Calculated properties

1. NbNiTe5 (#63), free-standing 2D crystal, layer number N = 1: rVV10 electron work function 4.92 eV
2. PtPd2Te6 (R-3), (10-11) surface, 11.3 Å film: optPBE-vdW (remark: doubtful: it includes the strain energy of another functional's geometry) surface energy σ 0.66 J/m²
3. Na2ThP2 (#164), (11-20) surface plane, d_slab = 10.9 Å: HSEsol calculated smallest direct gap 1.689 eV
4. ZrWCoSi2 (I-4m2), (100) surface, 5.6 Å film: BEEF-vdW total magnetic moment per atom 0.08 Bohr magnetons per atom
5. ZrAgSn2 (P4/mmm): r²SCAN lattice constant a 4.578 Å, unit cell dimension c 4.088 Å, density ρ 8.462 g cm⁻³, mean NN distance 3.069 Å, avg. distance from Sn to its 12 NNs 3.125 Å
6. Zr5Ge3N (#193), neutral zirconium on the germanium site, 36-atom simulation cell: HSE density of states N(E) averaged over approximately EF ± 0.4 eV 0.384 states/eV per atom
7. YHfGe (#129), scandium-for-hafnium substitution, 1 out of 8: HSE density of states N(E) averaged over approximately EF ± 0.4 eV 0.551 states/eV per atom
8. AgCu3 (P4/mmm): HSE (remark: doubtful) mean carrier speed at the Fermi energy 12.88 10⁵ m/s